VCrS₄ (P2/m), (001)-plane biaxial strain: +2% / PBE+D3(BJ) / total magnetic moment per atom: 0.30 μ_B/atom